| crystal | space group | functional | result |
|---|---|---|---|
| FeS<sub>2</sub>O<sub>6</sub> (ferrous dithionate) | P-1 | Boltzmann equation in r2SCAN+U | relative contribution of phonon coherences to the lattice thermal conductivity at 300 K (BTE, r2SCAN+U) 15.05 %; average frequency-normalised phonon broadening at 300 K at the r2SCAN+U level 3.8 % |
| CuRhO2 | P63/mmc | Boltzmann equation in r2SCAN+U | relative contribution of phonon coherences to the lattice thermal conductivity at 300 K (BTE, r2SCAN+U) 1.61 %; lattice thermal conductivity anisotropy κ<sub>max</sub>/κ<sub>min</sub> at 300 K (r2SCAN+U, BTE) 1.21; minimum over directions of the lattice thermal conductivity κ<sub>l</sub> at 300 K from Boltzmann transport using r2SCAN with a Hubbard U correction 62.26 W m⁻¹ K⁻¹; mean phonon Γ/ω at 300 K (r2SCAN+U BTE) 0.66 %; κ<sub>l</sub>,avg at T = 300 K from r²SCAN+U 71.1 W m⁻¹ K⁻¹ |
| Fe<sub>3</sub>Ge<sub>2</sub>O<sub>8</sub> | P2<sub>1</sub>/c | Boltzmann equation in r2SCAN+U | relative contribution of phonon coherences to the lattice thermal conductivity at 300 K (BTE, r2SCAN+U) 9.24 %; average frequency-normalised phonon broadening at 300 K at the r2SCAN+U level 1.6 % |
| Ni<sub>5</sub>O<sub>8</sub> | Imm2 | Boltzmann equation in r2SCAN+U | relative contribution of phonon coherences to the lattice thermal conductivity at 300 K (BTE, r2SCAN+U) 2.97 %; average frequency-normalised phonon broadening at 300 K at the r2SCAN+U level 1.3 % |
| MgMnTeO<sub>6</sub> | P312 | Boltzmann equation in r2SCAN+U | relative contribution of phonon coherences to the lattice thermal conductivity at 300 K (BTE, r2SCAN+U) 1.52 %; mean phonon Γ/ω at 300 K (r2SCAN+U BTE) 1.00 % |
| BiNiO<sub>3</sub> (bismuth nickel oxide) | P-1 | Boltzmann equation in r2SCAN+U | relative contribution of phonon coherences to the lattice thermal conductivity at 300 K (BTE, r2SCAN+U) 12.27 %; mean phonon Γ/ω at 300 K (r2SCAN+U BTE) 2.79 % |
| Sr<sub>6</sub>Ni<sub>5</sub>O<sub>15</sub> | P321 | Boltzmann equation in r2SCAN+U | relative contribution of phonon coherences to the lattice thermal conductivity at 300 K (BTE, r2SCAN+U) 46.81 %; average frequency-normalised phonon broadening at 300 K at the r2SCAN+U level 5.2 % |
| Pt2TiO6 | Pbcn | Boltzmann equation in r2SCAN+U | relative contribution of phonon coherences to the lattice thermal conductivity at 300 K (BTE, r2SCAN+U) 1.44 %; lattice thermal conductivity anisotropy κ<sub>max</sub>/κ<sub>min</sub> at 300 K (r2SCAN+U, BTE) 1.97; minimum over directions of the lattice thermal conductivity κ<sub>l</sub> at 300 K from Boltzmann transport using r2SCAN with a Hubbard U correction 15.84 W m⁻¹ K⁻¹; mean phonon Γ/ω at 300 K (r2SCAN+U BTE) 0.88 %; r2SCAN+U BTE lattice thermal conductivity κ<sub>lat</sub> at 300 K, averaged over x, y and z 24.15 W m⁻¹ K⁻¹ |
| VO (vanadium(II) oxide) | Pmmn | Boltzmann equation in r2SCAN+U | relative contribution of phonon coherences to the lattice thermal conductivity at 300 K (BTE, r2SCAN+U) 0.17 %; mean phonon Γ/ω at 300 K (r2SCAN+U BTE) 0.53 % |
| Zn2VO4 | Imma | Boltzmann equation in r2SCAN+U | relative contribution of phonon coherences to the lattice thermal conductivity at 300 K (BTE, r2SCAN+U) 9.58 %; average frequency-normalised phonon broadening at 300 K at the r2SCAN+U level 3.6 % |
| LiNiCr(PO<sub>4</sub>)<sub>2</sub> | Pc | Boltzmann equation in r2SCAN+U | relative contribution of phonon coherences to the lattice thermal conductivity at 300 K (BTE, r2SCAN+U) 4.97 %; mean phonon Γ/ω at 300 K (r2SCAN+U BTE) 1.79 % |
| TlCuO | I4/m | Boltzmann equation in r2SCAN+U | relative contribution of phonon coherences to the lattice thermal conductivity at 300 K (BTE, r2SCAN+U) 23.20 %; lattice thermal conductivity anisotropy κ<sub>max</sub>/κ<sub>min</sub> at 300 K (r2SCAN+U, BTE) 1.07; minimum over directions of the lattice thermal conductivity κ<sub>l</sub> at 300 K from Boltzmann transport using r2SCAN with a Hubbard U correction 0.64 W m⁻¹ K⁻¹; mean phonon Γ/ω at 300 K (r2SCAN+U BTE) 6.11 %; r2SCAN+U BTE lattice thermal conductivity κ<sub>lat</sub> at 300 K, averaged over x, y and z 0.65 W m⁻¹ K⁻¹ |
| InCr(BO<sub>3</sub>)<sub>2</sub> | R-3 | Boltzmann equation in r2SCAN+U | relative contribution of phonon coherences to the lattice thermal conductivity at 300 K (BTE, r2SCAN+U) 1.15 %; mean phonon Γ/ω at 300 K (r2SCAN+U BTE) 0.72 % |
| Cs<sub>3</sub>Cu<sub>5</sub>O<sub>4</sub> | P2<sub>1</sub>/c | Boltzmann equation in r2SCAN+U | relative contribution of phonon coherences to the lattice thermal conductivity at 300 K (BTE, r2SCAN+U) 34.47 %; lattice thermal conductivity anisotropy κ<sub>max</sub>/κ<sub>min</sub> at 300 K (r2SCAN+U, BTE) 1.29; minimum over directions of the lattice thermal conductivity κ<sub>l</sub> at 300 K from Boltzmann transport using r2SCAN with a Hubbard U correction 0.48 W m⁻¹ K⁻¹; mean phonon Γ/ω at 300 K (r2SCAN+U BTE) 3.41 %; κ<sub>l</sub>,avg at T = 300 K from r²SCAN+U 0.55 W m⁻¹ K⁻¹ |